Calculated properties

crystal	symmetry	system	theory	static k value
Cu2B2S3Se	C2, monoclinic	biaxially strained by +2% in the (001) plane	PBEsol	10.2